According to DFT-r2SCAN, a Ga atom (neighbours O at 1.80, 1.84, 1.88 and 1.89 Å; nearest metal Ga at 2.71 Å) in amorphous InGaZnO4 (sample 7, generated by quenching, no defect introduced) (remark: not checked against measurements; a learned potential made the glass) has an initial-state ΔBE(Ga 1s) vs. the Ga mean in the defect-free film of 0.64 eV.